Computed values

Ba8Sr5Au4Si2 (Immm)
functional: PBE
volume: 44.5 Å³/atom

TaIrB2 (Pnma)
functional: PBE
volume: 11.0 Å³/atom